Computed values

[PBEsol] Cr5Pb [Cmmm], on the lattice of V5Pb (remark: doubtful): magnetization M = 0.35 Bohr magnetons per atom